Calculated properties

Crystal  Symmetry  Functional  Average Lu-site bond length (12 nearest neighbors) [Å]
LuAu<sub>3</sub>As<sub>2</sub>  C2/m  GGA-PBEsol  3.093